DFT results

Q: What does harmonic transition-state theory on rev-vdW-DF2 give for the dissociation of adsorbed SiCl4 into adsorbed SiCl3 and Cl on Co/Si-terminated CoSi(100) with 20.5 preadsorbed Co atoms per nm² (1.17 nm² of surface per periodic cell) (remark: this method missed its lab check on clean surfaces' barriers; may be too fast, as any rise to the separated fragments isn't counted; further bonds break past the saddle)?
A: The 200 °C forward rate constant, log10(k/s⁻¹) is 9.6, the 300 °C forward rate constant, log10(k/s⁻¹) is 10.1, the 400 °C forward rate constant, log10(k/s⁻¹) is 10.4 and the log10 of the reaction probability per gas-surface collision at 300 °C is -0.8.

Task: estimate the harmonic transition-state theory on RPBE//rev-vdW-DF2 result for the reaction AlH3I* + Cu* → AlH2I* + CuH* on Al/Cu-terminated η2-CuAl(001) (axes b < c < a) (remark: the saddle is only one stage's, and another may be higher; DFT didn't follow the whole path).
Answer: log10 k_fwd (s⁻¹ per site, unit coverages) at 200 °C 6.5, log10 k_fwd (s⁻¹ per site, unit coverages) at 300 °C 7.7, log10 k_fwd (s⁻¹ per site, unit coverages) at 400 °C 8.6 and log₁₀(k_−1/s⁻¹), reverse step, per site with θ = 1 for each reacting adsorbate, T = 300 °C 4.5

Task: estimate the harmonic transition-state theory on optB88-vdW//rev-vdW-DF2 result for the reaction CH3CH(CH3)OH* → CH3CH(CH3)O* + H* on Ir(111) precovered with 7.8 CO per nm² (1.03 nm² cell) (remark: the same calculation in rev-vdW-DF2 missed its lab check on clean surfaces' barriers; the layer rearranges into a higher form than its reference, and a lower one may exist; may be too fast, as any rise to the separated fragments isn't counted).
Answer: 200 °C forward rate constant, log10(k/s⁻¹) 5.6, 300 °C forward rate constant, log10(k/s⁻¹) 6.8 and 400 °C forward rate constant, log10(k/s⁻¹) 7.7

Task: estimate the harmonic transition-state theory on optB88-vdW//rev-vdW-DF2 result for the reaction OC(O)CC(O)O* → CC(O)O* + CO2* on Pt(111) (remark: the same calculation in rev-vdW-DF2 missed its lab check on barriers).
Answer: 200 °C forward rate constant, log10(k/s⁻¹) 6.1, 300 °C forward rate constant, log10(k/s⁻¹) 7.5, 400 °C forward rate constant, log10(k/s⁻¹) 8.4 and log₁₀(k_−1/s⁻¹), reverse step, per site with θ = 1 for each reacting adsorbate, T = 300 °C -3.2